According to PBEsol ΔSCF on r2SCAN+rVV10 geometries, a Br atom (bonded to H, and to 2 W of the surface) of intact adsorbed HBr on clean (110) surface of tungsten (adsorption density 0.88 nm⁻²) (remark: not checked against measurements; at best metastable, as a reacted form is lower) has a Br 3d5/2 binding energy shift relative to Br bonded to H in gas-phase HBr (work function of the adsorbate-free surface added) of -1.46 eV.

According to PBEsol ΔSCF on r2SCAN+rVV10 geometries, a Br atom (bonded to 2 In of the surface) of reacted HBr (split into Br (on In) and H (on O)) on bare (111) slab of bixbyite-phase In₂O₃ (adsorption density 0.56 nm⁻²) (remark: not checked against measurements; other products may be lower) has a Br 3d5/2 BE shift (reference: Br attached to H in HBr vapor) of -3.30 eV.